formula & space group & case & functional & remark & result \\
\hline
α-quartz GeO$_2$ & No. 152 & vacancy–fluorine complex (v$_\text{Ge}$–F$_\text{O}$), charge 0, spin 1/2, about C1 symmetry, nucleus: F with 1 Ge at 1.71 Å, part of the defect, 2.91 Å from the atom with the most spin & r2SCAN on HSE06 geometries & in a test radical the isotropic part was over 25% off the all-electron value & isotropic part of the fluorine-19 hyperfine coupling -2.06 MHz; axial component b of the fluorine-19 hyperfine interaction (A∥ = a$_{iso}$ + 2b) 3.13 MHz \\
hexagonal La$_2$O$_3$ & - & strontium–fluorine complex (Sr$_\text{La}$–F$_\text{O}$), charge +1, spin 1/2, on the O site with 6 La at a mean 2.73 Å, about C1 symmetry, nucleus: F with 5 La at 2.79 to 2.83 Å, 1 Sr at 2.82 Å and 6 O at 3.05 to 3.18 Å, part of the defect, 3.98 Å from the atom with the most spin & DD-PBE0 on HSE06 geometries & a lower, rearranged state exists & isotropic part of the fluorine-19 hyperfine coupling -0.62 MHz; axial component b of the fluorine-19 hyperfine interaction (A∥ = a$_{iso}$ + 2b) 0.84 MHz; atomic spin population (Voronoi partitioning) 0.000 electrons \\
4H-SiC & - & fluorine–titanium complex (F$_\text{i}$–Ti$_\text{Si}$), 4H polytype, charge 0, spin 1/2, on the quasi-cubic site of Si, about Cs symmetry, nucleus: F with 1 C at 1.43 Å and 1 Ti at 1.87 Å, part of the defect, 1.87 Å from the atom with the most spin & PBEsol on HSE06 geometries & this charge is never the stable one; rough, as it's sensitive to the k-mesh; in a test radical the isotropic part was over 25% off the all-electron value & isotropic part of the fluorine-19 hyperfine coupling 19.6 MHz; axial component b of the fluorine-19 hyperfine interaction (A∥ = a$_{iso}$ + 2b) 5.26 MHz \\
wurtzite GaN & No. 186 & fluorine–fluorine complex (F$_\text{N}$–F$_\text{N}$), charge +1, spin 1/2, about C1 symmetry, nucleus: F with 2 Ga at 1.94 to 2.02 Å and 1 F at 2.22 Å, part of the defect, 4.18 Å from the atom with the most spin & r2SCAN on HSE06 geometries & this charge is never the stable one; rough, as it's sensitive to the k-mesh; in a test radical the isotropic part was over 25% off the all-electron value & isotropic part of the fluorine-19 hyperfine coupling 5.05 MHz; axial component b of the fluorine-19 hyperfine interaction (A∥ = a$_{iso}$ + 2b) 0.80 MHz \\